Calculated properties

[HSE06] polar orthorhombic (Pca21) HfO2 with Zr on 75% of the cation sites, with the dopants filling adjacent cation planes in turn, normal to the polar phase's a axis, stress-free, Zr24Hf8O64 cell (remark: not checked against measurements): Hill bulk modulus = 213 GPa, Hill shear modulus = 112 GPa
[r²SCAN+rVV10] Sc,Ta-codoped polar orthorhombic HfO2 (Pca2₁) with 12.5% Sc and 12.5% Ta on the cation sites, zero stress, one Hf24Sc4Ta4O64 special quasirandom structure (SQS): effective coordination number of O = 3.4, mean bond length of O = 2.116 Å
[scalar-relativistic r²SCAN] neon–iron neutral-atom pair in isolation, lowest electronic state obtained, classical binary collision, repulsive part of the potential only, neon on iron at rest, incident energy in the lab frame (remark: not checked against measurements): nuclear stopping cross section (at 136 eV) = 135 eV Å², nuclear stopping cross section (at 408 eV) = 221 eV Å², nuclear stopping cross section (at 1361 eV) = 351 eV Å², nuclear stopping cross section (at 4084 eV) = 481 eV Å²
[rev-vdW-DF2] AlH(CH3)* → Al(CH3)* + H* on the Al-terminated θ-CuAl2(001) surface (remark: this method missed its lab check; the surface itself rearranges): activation barrier from the adsorbed reactant = 0.50 eV